First-principles data

orthorhombic scandium hafnium silicide Sc3HfSi8 (Pmm2) was studied in r²SCAN, where its states at the Fermi level per eV per atom of its element (Sc 3d) equals 0.44, its states at the Fermi level per eV per atom of its element (Hf 5d) equals 0.37 and its states at the Fermi level per eV per atom of its element (Si 3p) equals 0.18.
tetragonal iron tantalum niobium oxide FeTaNbO6 (P4_2nm) was studied in r2SCAN+U, where its electrons per atom (filled shells, Fe 3d) equals 6.1, its band centre from the valence band top (filled shells, Fe 3d) equals -3.36 eV, its electrons per atom (filled shells, Ta 5d) equals 2.3, its band centre from the valence band top (filled shells, Ta 5d) equals -5.31 eV, its electrons per atom (filled shells, Nb 4d) equals 2.5 and its band centre from the valence band top (filled shells, Nb 4d) equals -5.31 eV.
Fe3TiSn2(PO4)6 (R3) was studied in r2SCAN+U, where its magnetic moment equals 0.00 μB/atom.
Within r2SCAN+rVV10, monoclinic In3SiF7 (Cm) is found to have a mean Bader charge (In) of 0.91 e, a mean Bader charge (Si) of 3.41 e and a mean Bader charge (F) of -0.88 e.
orthorhombic Ca2Pd5Zn4 intermetallic (Fmmm) was studied in r²SCAN, where its quadrupole coupling size (Zn) equals 21.8 MHz and its highest NQR line (Zn) equals 6.39 MHz.
Within r²SCAN, monoclinic TlCrAsO6 (C2) is found to have an energy above hull of 35 meV/atom, a cohesive energy of 4.29 eV/atom, a density of 7.08 g/cm³ and a formation energy with spin-orbit coupling of -1.448 eV/atom.
Within r2SCAN+rVV10, trigonal copper niobium selenide CuNb2Se4 (P3m1) is found to have a colour CIELAB (L*) of 68, a colour CIELAB (a*) of -2, a colour CIELAB (b*) of -5 and a colour CIELAB (C*) of 5.
monoclinic Ti2Nb6Sn intermetallic (C2/m) was studied in r²SCAN, where its nearest neighbours (Nb–Nb) equals 2.65 Å, its nearest neighbours (Ti–Nb) equals 2.81 Å and its nearest neighbours (Ti–Sn) equals 2.92 Å.
Within r2SCAN+rVV10, orthorhombic C6H6FN (Pca2_1) is found to have a computed least direct gap of 2.84 eV.
Within r²SCAN, monoclinic Y2NiRh intermetallic (P2_1/m) is found to have a mean Bader charge (Y) of 1.56 e, a mean Bader charge (Ni) of -1.28 e and a mean Bader charge (Rh) of -1.85 e.
HfIrCu (Cmcm) was studied in r²SCAN, where its mean Bader basin volume (Hf) equals 13.1 Å³, its mean Bader basin volume (Ir) equals 22.3 Å³ and its mean Bader basin volume (Cu) equals 12.8 Å³.
Ag2HgCdF8 (F222) was studied in r2SCAN shifted to the HSE06 gap, where its onset of direct absorption at 1 per μm equals 3.23 eV, its computed onset above band gap equals 0.44 eV, its onset of direct absorption at 10 per μm equals 3.41 eV, its direct absorption at 589 nm equals 0.00 per μm and its efficiency of an ideal solar cell 0.5 μm thick by direct absorption equals 2.4 %.
Within r²SCAN, orthorhombic La2Ag2Sn3 intermetallic (Cmcm) is found to have a nearest neighbours (Ag–Sn) of 2.78 Å, a nearest neighbours (La–Ag) of 3.34 Å and a nearest neighbours (La–Sn) of 3.36 Å.
rhombohedral rhodium indium sulfide Rh3In2S2 (R-3m) was studied in r²SCAN, where its elastic constant (C11) equals 210 GPa, its elastic constant (C12) equals 78.3 GPa, its elastic constant (C13) equals 66.2 GPa, its elastic constant (C33) equals 172 GPa, its elastic constant (C44) equals 47.6 GPa and its elastic constant (C14) equals -9.8 GPa.
triclinic Cs2Li2SiO4 (P-1) was studied in r2SCAN + spin-orbit coupling, where its valence spin splitting equals 0.00 meV, its valence spin splitting coefficient α equals 0.00 eV Å, its conduction spin splitting equals 0.00 meV and its conduction spin splitting coefficient α equals 0.00 eV Å.
Within r²SCAN, tetragonal scandium indium germanide Sc2InGe2 (P4/mbm) is found to have a colour CIELAB (L*) of 79, a colour CIELAB (a*) of 2, a colour CIELAB (b*) of -2 and a colour CIELAB (C*) of 2.
Within r²SCAN, Ta8Nb2Pd (C2/m) is found to have a volume of 17.7 Å³/atom.
Within r²SCAN, monoclinic SbO2F (Cc) is found to have an elastic constant (C46) of -43.5 GPa.
hexagonal NiGa intermetallic (P6/mmm) was studied in r²SCAN (remark: metallic, and in good metals electrons carry most of the heat), where its bulk over shear modulus equals 1.79, its longitudinal sound speed equals 5.77 km/s, its transverse sound speed equals 3.26 km/s, its mean sound speed equals 3.63 km/s, its Debye temperature equals 450 K and its minimum lattice thermal conductivity equals 1.2 W/(m K).
rhombohedral BaCa6Mg intermetallic (R-3m) was studied in r²SCAN, where its formation energy equals 0.05 eV/atom.
Within r²SCAN, tetragonal ScZrGa intermetallic (I4mm) is found to have a states at the Fermi level per eV per atom of its element (Sc 3d) of 0.71, a states at the Fermi level per eV per atom of its element (Zr 4d) of 0.76, a states at the Fermi level per eV per atom of its element (Ga 4s) of 0.015 and a states at the Fermi level per eV per atom of its element (Ga 4p) of 0.32.
triclinic yttrium bismuth titanium oxide YBi7Ti6O24 (P1) was studied in r²SCAN, where its nearest neighbours (Ti–O) equals 1.73 Å, its nearest neighbours (Bi–O) equals 2.19 Å and its nearest neighbours (Y–O) equals 2.29 Å.
Within r²SCAN, Fe4Rh (I4/mmm) is found to have a wavelength (dip in reflectance) of 620 nm and a reflectance (dip in reflectance) of 53 %.
Recoil-free γ-ray resonance absorption by tin-119 in monoclinic lithium indium tin chloride LiInSnCl4 (P2_1/m) was studied in r2SCAN+rVV10, where its isomer shift against CaSnO3 or SnO2 (Sn) equals 3.64 mm/s, its quadrupole splitting (Sn) equals 1.44 mm/s, its field gradient Vzz (Sn) equals -17.4 ×10²¹ V/m² and its field gradient's asymmetry (Sn) equals 0.14.